DFT results

Ti4Au4N3 [P4/mmm]
functional: r2SCAN
formation enthalpy: -1.04 eV atom⁻¹

LiMg2Al9Sb8Te4 [I222]
functional: r2SCAN+rVV10
formation enthalpy: -0.42 eV atom⁻¹

Ir3Be2Si [P-3m1]
functional: r2SCAN
incompressibility: 284 GPa

MgCu₂SiSe₃S [Pmn2₁]
functional: r2SCAN+rVV10
total magnetic moment per atom: 0.00 μB per atom

InZn₂Ni₃Mg₆Sb₃Te₆ [P3m1]
functional: r2SCAN
D_calc: 5.86 g/cm³
energy above the convex hull of competing phases: 87 meV per atom
atomization energy per atom: 3.05 eV atom⁻¹
density of states at the Fermi energy: 0.16 per eV per atom

TcAu₇HgSb₇F₄₈ [P-1]
functional: r2SCAN+rVV10
average volume per atom: 14.8 Å3/atom

pyrochlore Pd₂Gd₂O₇, neutral missing oxygen atom (v_O), O-rich
functional: r2SCAN
E_f: 2.41 eV

Ga₂ZnHf(112) surface [P4₂/mmc]
functional: RPBE
DFT-RPBE adsorption energy E_ads of H: -0.20 eV